{"formula": "CaTaNO2", "sg": "I4/mcm", "case": "(100) surface, 5.4 Å film", "xc": "PBEsol", "conduction band minimum below the vacuum level [eV]": 2.66}
{"formula": "YSc2N3", "sg": "P21/m", "case": "(100) surface, 5.6 Å film", "xc": "r²SCAN", "conduction band minimum below the vacuum level [eV]": 2.69}
{"formula": "tetragonal ordered Ga0.2Al0.8As", "sg": "No. 119", "case": "(100) face, 4.0 Å film", "xc": "r2SCAN+D4", "conduction band minimum below the vacuum level [eV]": 3.63}
{"formula": "rhombohedral CsICl6", "sg": "No. 166", "case": "(11-20) face, 15.0 Å film", "xc": "mBEEF", "conduction band minimum below the vacuum level [eV]": 5.13}
{"formula": "hexagonal YH3O3", "case": "(0001) face, 8.7 Å film", "xc": "HSE06", "conduction band minimum below the vacuum level [eV]": 1.07}
{"formula": "Ge2STe", "sg": "P21/m", "case": "(100) surface, 17.3 Å film", "xc": "PBEsol", "conduction band minimum below the vacuum level [eV]": 3.83}
{"formula": "GeAsSe", "case": "2D slab", "xc": "PBEsol", "conduction band minimum below the vacuum level [eV]": 4.24}
{"formula": "monoclinic Pb2HgO2Cl2", "sg": "No. 12", "case": "2D slab, 1 layer", "xc": "r2SCAN+rVV10", "conduction band minimum below the vacuum level [eV]": 3.03}
{"formula": "RbCoBiCl6", "sg": "P312", "case": "(11-20) surface, 13.4 Å film", "xc": "HISS", "conduction band minimum below the vacuum level [eV]": 3.16}
{"formula": "orthorhombic boron monoselenide (BSe)", "sg": "No. 42", "case": "2D slab, 4 layers", "xc": "HISS", "conduction band minimum below the vacuum level [eV]": 2.70}
{"formula": "orthorhombic HPbOI", "sg": "No. 62", "case": "(010) face, 8.3 Å film", "xc": "HSE06", "conduction band minimum below the vacuum level [eV]": 2.09}
{"formula": "MgZnS2", "sg": "Pmc21", "case": "(010) surface, 13.5 Å film", "xc": "HSE06", "conduction band minimum below the vacuum level [eV]": 2.92}
{"formula": "monoclinic ordered Cd0.2Zn0.8Te", "sg": "No. 8", "case": "(010) face, 8.7 Å film", "xc": "PBEsol", "conduction band minimum below the vacuum level [eV]": 3.46}
{"formula": "Sn2GeSi", "sg": "P21/m", "case": "(001) surface, 20.9 Å film, hydrogen-capped", "xc": "HSE06", "conduction band minimum below the vacuum level [eV]": 3.85}
{"formula": "orthorhombic cesium tribromide (CsBr3)", "sg": "No. 62", "case": "(001) face, 14.3 Å film", "xc": "r²SCAN", "conduction band minimum below the vacuum level [eV]": 4.15}
{"formula": "In2SSe2", "sg": "C2/m", "case": "sheet, 2 layers", "xc": "r2SCAN+D3(BJ)", "conduction band minimum below the vacuum level [eV]": 4.57}
{"formula": "monoclinic Ga5AlP4As2", "sg": "No. 8", "case": "(010) face, 17.5 Å film", "xc": "r2SCAN+D3(BJ)-ATM", "conduction band minimum below the vacuum level [eV]": 4.17}
{"formula": "monoclinic SrCuBiSe3", "sg": "No. 11", "case": "(010) face, 4.1 Å film", "xc": "HISS+SOC", "conduction band minimum below the vacuum level [eV]": 3.32}
{"formula": "monoclinic BaTeSe2", "sg": "No. 15", "case": "(001) face, 14.4 Å film", "xc": "rVV10", "conduction band minimum below the vacuum level [eV]": 4.42}
{"formula": "K2Li2SnTe4", "case": "(110) film, about 9 Å thick (on the ordered crystal's own axes), with S for the outermost Te", "xc": "TM", "conduction band minimum below the vacuum level [eV]": 3.65}
{"formula": "orthorhombic Lu2ZrO5", "sg": "No. 63", "case": "(110) face, 7.6 Å film", "xc": "HISS+SOC", "conduction band minimum below the vacuum level [eV]": 1.42}
{"formula": "rhombohedral ordered Cd0.4Hg0.6S0.4Te0.6", "sg": "No. 160", "case": "(11-20) face, 4.4 Å film", "xc": "SCAN+rVV10", "conduction band minimum below the vacuum level [eV]": 3.80}
{"formula": "monoclinic GaAlNSb", "sg": "No. 9", "case": "(010) face, 7.5 Å film", "xc": "MS1", "conduction band minimum below the vacuum level [eV]": 3.73}
{"formula": "rhombohedral TeSe2", "sg": "No. 166", "case": "2D slab, 1 layer", "xc": "PBEsol+D3(BJ)", "conduction band minimum below the vacuum level [eV]": 5.22}
{"formula": "orthorhombic ordered CrSeCl0.5I0.5", "sg": "No. 25", "case": "2D slab, 1 layer", "xc": "r2SCAN+rVV10", "remark": "doubtful", "conduction band minimum below the vacuum level [eV]": 5.93}
{"formula": "rhombohedral MgBiO3", "sg": "No. 148", "case": "(11-20) face, 11.1 Å film", "xc": "HSE06", "conduction band minimum below the vacuum level [eV]": 4.27}
{"formula": "orthorhombic ordered ScSBr0.5I0.5", "sg": "No. 25", "case": "2D slab, 2 layers", "xc": "rVV10", "remark": "doubtful", "conduction band minimum below the vacuum level [eV]": 4.53}
{"formula": "rhombohedral rubidium hexafluorobismuthate (RbBiF6)", "sg": "No. 148", "case": "(11-20) face, 11.7 Å film", "xc": "r²SCAN", "conduction band minimum below the vacuum level [eV]": 6.30}
{"formula": "SrLaAgSe3", "sg": "P21/m", "case": "(100) surface, 22.9 Å film", "xc": "vdW-DF3-opt2", "conduction band minimum below the vacuum level [eV]": 4.25}
{"formula": "monoclinic BaCuBiSe3", "sg": "No. 11", "case": "(010) face, 6.2 Å film", "xc": "AM05", "conduction band minimum below the vacuum level [eV]": 3.10}
{"formula": "tetragonal ordered Mg0.5Cd0.25Zn0.25Se", "sg": "No. 121", "case": "(100) face, 11.8 Å film", "xc": "WC", "conduction band minimum below the vacuum level [eV]": 5.24}
{"formula": "cubic NaTl2AlF6", "sg": "No. 225", "case": "(110) face, 5.9 Å film", "xc": "PBEsol", "conduction band minimum below the vacuum level [eV]": 2.72}